Computed values

compound  symmetry  system  functional  remark  result  measured
Pb2SSe(100) surface  P4/nmm  4.2 Å film  PBEsol  -  E_surf 0.25 J m⁻²  -
Sn3GeO8  C2/m  neutral O vacancy (site 1 of 3), 36-atom cell, from the pure elements  SevenNet-0 (machine-learned potential)  -  energy of formation 4.03 eV  -
KSn2Cl5  Fmmm  neutral Li interstitial, 32-atom cell  r2SCAN  -  total spin moment ms of the cell 1 μB; max. atomic spin moment ms 0.124 μB  -
cubic VC(001) surface  -  10.3 Å film  r2SCAN  -  density of states N(E) averaged over approximately EF ± 0.2 eV 0.540 states/eV per atom  -
Ge3Sn  R3m  -  PBE  -  density of states N(E) averaged over approximately EF ± 0.2 eV 0.076 states/eV per atom  -
wulfenite (PbMoO4)  I4_1/a  -  r2SCAN  -  cell parameter a 5.455 Å; c 12.07 Å; D_calc 6.792 g/cm3; nearest-neighbor distance averaged over all atoms 1.916 Å; minimum distance between any two atoms 1.776 Å  a = 5.435, c = 12.11 Å (wulfenite), density 6.815 g/cm³ (wulfenite, calculated from X-ray cell)
Bi2Te3-type In2Te3  -  2D form, 2 layers  PBE  -  work function 5.14 eV  -
BaSrHfTiO6  Pmm2  -  r²SCAN+D3(BJ)  -  bulk modulus K 160 GPa  -
InAlN2(010) surface  Pmc2_1  5.8 Å film  LDA  -  IP 5.48 eV  -
α-Ti  -  In substitutional, 1 in 36  PBEsol  -  density of states N(E) averaged over approximately EF ± 0.4 eV 1.225 states/eV per atom  -
α-quartz GeO2(0001) surface  -  7.7 Å film  HSE06  -  calculated minimum direct band gap 4.267 eV  bulk GeO2 (hexagonal, quartz type, P3121): band gap 6.6 eV
Si2CGe  Pmc2_1  neutral Ge-on-Si antisite (site 1 of 2), 32-atom cell, from the pure elements  SevenNet-0 (machine-learned potential)  doubtful: it relaxed to a cell whose proportions differ from the given one's by over 8%  energy of formation 0.48 eV  -
TiCrCo4  F-43m  neutral Co-on-Ti antisite, 24-atom cell  LDA  -  density of states N(E) averaged over approximately EF ± 0.4 eV 1.800 states/eV per atom; spin polarization P close to the Fermi level -3.44 %; total spin moment ms of the cell 23.68 μB; max. atomic spin moment ms 2.105 μB  -
CuAl3(010) surface  R-3m  8.4 Å film  r2SCAN  -  work function 4.05 eV  -
Ag3Pt(111) surface  Pm-3m  9.3 Å film  r2SCAN  doubtful: it includes the strain energy of another functional's geometry  E_surf 1.08 J m⁻²  -
gamma-CuBr(110) surface  -  10.1 Å film  PBE  -  electron affinity χ 4.00 eV  -